Simulation summary

r²SCAN run on (0001) C40 niobium disilicide surface (No. 180), 8.8 Å film finished: E_vac − E_F = 3.98 eV [observed: NbSi2 (P6222): work function = 4.34 eV]
PBE+D3(BJ) run on SnSSe (No. 8), 2D sheet, 2 layers finished: average nearest-neighbor distance = 2.623 angstrom, thickness d from the bottommost to the topmost atom = 9.220 angstrom, mean interlayer distance = 5.945 angstrom
GGA-PBE run on Ta3VZr4C4N4 (No. 156), substitutional tungsten impurity at the tantalum site, 1 in 6 finished: mean density of states in a window of roughly ±0.4 eV centred on E_F = 0.603 states/eV per atom
GGA-PBE run on (001) Mg2Ag5 surface (No. 12), 6.6 Å film finished: average nearest-neighbor distance = 2.843 angstrom, distance between the top and bottom atomic planes of the slab = 5.329 angstrom, closest atom–atom distance = 2.826 angstrom
rVV10 run on rucklidgeite (PbBi2Te4), 2D sheet, 1 layer finished: conduction band minimum below the vacuum level = 4.56 eV
GGA-PBE run on Ga2AlAs2P (No. 119), neutral antisite arsenic on the aluminum sublattice, 30-atom cell finished: average outward relaxation of the first-neighbor shell around the defect = 0.139 angstrom, max. displacement of host atoms = 0.139 angstrom
PET-OMAD-S (machine-learned potential) run on indium monoantimonide finished: heat of formation = -0.08 eV atom⁻¹ [observed: formation enthalpy = -7.44 kcal/mol (298 K)]
r²SCAN run on ordered AlAs0.5Sb0.5 (No. 156) finished: calculated band-gap energy = 0.79 eV
MACE-MPA-0 (machine-learned potential) run on YbBiSb (Amm2) finished: cell volume per atom = 29.9 Å^3/atom
PBEsol+D3 run on Sn3S2Se4 (No. 8), 2D sheet, 1 layer (remark: doubtful: it includes the strain energy of another functional's geometry) finished: heat of formation = -0.33 eV atom⁻¹
PET-OMat-S (machine-learned potential) run on ordered Hf0.5Ti0.5GeSi (No. 22) finished: shear modulus (VRH average) = 83.66 GPa, polycrystalline Young's modulus (Hill) = 203.9 GPa, Poisson's ratio from the Hill-averaged bulk and shear moduli = 0.218, longitudinal wave velocity of the polycrystalline aggregate = 5.634 km s⁻¹, transverse wave speed c_T in a polycrystalline solid = 3.381 km s⁻¹, Debye temperature derived from elastic moduli = 440.3 K
SCAN run on 15R-ZnS (R3m), B substituting for Zn (site 3 of 5), 20% B (remark: doubtful: the moment doesn't fit the electron count, so bands are partly filled on this k-mesh) finished: net spin magnetisation per cell = 0.625 μ_B, largest atomic spin magnetic moment = 0.269 μ_B
HSEsol run on LaOBiS2, 2D sheet finished: ionisation energy = 5.68 eV
GGA-PBE run on ordered Sn0.5Si0.5O2 (No. 20) (remark: without LO-TO splitting) finished: ω_max(Γ) = 1027 cm⁻¹
r²SCAN run on Pb2SnSe3 (Immm), (100) surface, 10.7 Å film finished: specific surface energy = 0.45 J m⁻²
PBE+D3(BJ) run on InGa3Te4 (P3m1), Cl substituting for Te (site 4 of 4), under +2% of biaxial strain in the (0001) plane, 25% Cl finished: cell parameter a = 4.216 angstrom, lattice constant c = 15.78 angstrom, average distance from the dopant site to its 3 nearest neighbors = 2.563 angstrom, lattice volume change on a per-atom basis = -4.370 %